Ca₃Ba₃As₄P₂ (R32, No. 155)
functional: HSE
density: 4.033 g/cm³
mean distance to the nearest neighbour: 2.796 Å
lattice constant a: 8.206 Å
lattice constant c: 18.93 Å
mean distance from As to its nearest neighbour: 2.463 Å
mean distance from P to its nearest neighbour: 2.424 Å

BiPd₈P₃ (Cm, No. 8)
functional: r²SCAN
density: 9.918 g/cm³
mean distance to the nearest neighbour: 2.396 Å
lattice constant a: 16.47 Å
lattice constant b: 3.752 Å
lattice constant c: 6.264 Å
β of the conventional cell: 94.13 °

LaY₃O₆ (R-3, No. 148)
functional: r²SCAN
density: 5.261 g/cm³
mean distance to the nearest neighbour: 2.247 Å
lattice constant a: 9.717 Å
lattice constant c: 11.62 Å
mean distance from La to its 6 nearest neighbours: 2.379 Å

Sc6ON4 (C2/m)
functional: r²SCAN
density: 4.146 g/cm³
mean distance to the nearest neighbour: 2.182 Å
lattice constant a: 5.514 Å
lattice constant b: 9.547 Å
lattice constant c: 5.515 Å
β of the conventional cell: 109.4 °

PtCoIr₂Ge₄Si₄ (P2/m, No. 10)
functional: GGA-PBEsol
density: 9.164 g/cm³
mean distance to the nearest neighbour: 2.417 Å
lattice constant a: 7.059 Å
lattice constant b: 4.019 Å
lattice constant c: 7.089 Å
β of the conventional cell: 110.3 °

V2FeNi3Zn6 (I4mm)
functional: r²SCAN
remark: doubtful
density: 7.969 g/cm³
mean distance to the nearest neighbour: 2.544 Å
lattice constant a: 3.708 Å
lattice constant c: 22.00 Å
mean distance from Ni to its 12 nearest neighbours: 2.559 Å
mean distance from Fe to its 12 nearest neighbours: 2.603 Å

Sn₄Zn₄Ca₂SrBa (C2/m, No. 12)
functional: GGA-PBEsol
density: 5.595 g/cm³
mean distance to the nearest neighbour: 2.888 Å
lattice constant a: 18.43 Å
lattice constant b: 4.647 Å
lattice constant c: 8.001 Å
β of the conventional cell: 115.5 °

HgZn₄SeTe₄ (P1, No. 1)
functional: r²SCAN
density: 6.115 g/cm³
mean distance to the nearest neighbour: 2.580 Å
lattice constant a: 6.121 Å
lattice constant b: 7.469 Å
lattice constant c: 7.489 Å
mean distance from Zn to its 4 nearest neighbours: 2.615 Å